Simulation summary

Within r²SCAN+rVV10, CsRb3Na2I6 (#12) is found to have an average volume per atom of 44.6 Å³ per atom.
Y2RhGeSi (C2/m) was studied in r2SCAN meta-GGA, where its average volume per atom equals 20.3 Å³ per atom.
C24H18Cl4Mn2N12 (#2) was studied in r²SCAN+rVV10, where its effective mass of holes at 29° to the ac-plane normal equals 15 mₑ and its mh* at 17° from [1−11] equals 34 mₑ.
Hf4Co7Si6 (Im-3m) was studied in r2SCAN meta-GGA, where its average Hf Bader charge equals 1.72 e, its average Co Bader charge equals -0.68 e and its average Si Bader charge equals -0.35 e.
TaNb3Ga2B2 (#156) was studied in r2SCAN meta-GGA, where its Ta 5d orbital occupancy per atom equals 3.9, its occupied Ta 5d band centre relative to EF equals -2.73 eV, its Nb 4d orbital occupancy per atom equals 4.1, its occupied Nb 4d band centre relative to EF equals -2.53 eV, its Ga 4s orbital occupancy per atom equals 1.2 and its occupied Ga 4s band centre relative to EF equals -6.07 eV.
C32H16I2N8Sn (#2) was studied in r²SCAN+rVV10, where its density of states effective mass for electrons equals 4.6 mₑ, its electron effective density of states (Nc) at room temperature equals 2.5e+20 cm^-3, its gap to the next-higher conduction band equals 0.04 eV, its hole eff. mass equals 7.7 mₑ, its valence band DOS mass equals 8.0 mₑ and its effective density of states for holes at room temperature equals 5.7e+20 cm^-3.
Zr2Ni2Zn3 (C2/m) was studied in r2SCAN meta-GGA, where its Drude plasma energy ħΩ_p equals 3.69 eV, its square root of the mean-square Fermi velocity equals 3.72 ×10⁵ m/s, its ρλ equals 15.0 ×10⁻¹⁶ Ω m², its plasma frequency along the direction where it is lowest equals 2.91 eV, its ħω_p (max) equals 4.60 eV and its resistivity scaling figure of merit ρλ for the best axis equals 10.7 ×10⁻¹⁶ Ω m².
WMo5 (Cmmm) was studied in r2SCAN meta-GGA, where its W 5d partial density of states at the Fermi level per eV per W atom equals 0.37 and its Mo 4d partial density of states at the Fermi level per eV per Mo atom equals 0.47.